Computed values

When the Ge–C complex (Ge_Zr–C_O) in m-zirconia (charge -1, spin 1/2, on the O site with 4 Zr at a mean 2.21 Å, about C1 symmetry, nucleus: Zr with 6 O at 2.02 to 2.34 Å and 1 C at 2.32 Å, 2.32 Å from the atom with the most spin) is calculated with HSE06 (remark: this charge is never the stable one), the atomic f spin population ρf (PAW sphere) is 0.001 electrons.